## LiSrAs in P-62m
r2SCAN results
density ρ: 3.90 g/cc
formation energy with respect to competing phases: 30 meV atom⁻¹
E_coh: 3.26 eV per atom

## α-YSF in P4/nmm
PBE results
enthalpy of formation: -3.00 eV per atom

## ZnSeO3·H2O in Ama2
r²SCAN+D4 results
calculated lowest direct bandgap: 4.68 eV

## F6FeIr in R-3
r2SCAN results
site magnetic moment (max.): 3.93 Bohr magnetons
magnetization: 0.00 T
energy gain of the FM state over the most stable alternative spin configuration: -1.8 meV per magnetic atom

## FO3Ti2 in Amm2, double counting: fixed, kelvin: 600
PBEsol+DMFT at 600 K with a fixed double counting, paramagnetic results
energy gap from paramagnetic DMFT: 0.0 eV
m*/m_DFT from DMFT: 2.0
DMFT-calculated electronic heat capacity coefficient per f.u.: 16.8 mJ/(mol K²)
largest long-time local moment (z component, paramagnetic DMFT): 0.6 Bohr magnetons
largest DMFT instantaneous on-site magnetic moment (z component): 1.30 Bohr magnetons

## CMn2SiTa3 in Fd-3m
r2SCAN results
density ρ: 12.34 g/cc
formation energy with respect to competing phases: 32 meV atom⁻¹
E_coh: 6.60 eV per atom
total density of states (TDOS) at EF: 0.39 per eV per atom

## B14La3Ni2 in I4/mmm
r2SCAN results
density ρ: 5.57 g/cc
formation energy with respect to competing phases: 91 meV atom⁻¹
E_coh: 6.19 eV per atom
total density of states (TDOS) at EF: 0.28 per eV per atom

## La2O10Ti3Tl2 in C2/m
r2SCAN results
density ρ: 6.96 g/cc
E_coh: 6.28 eV per atom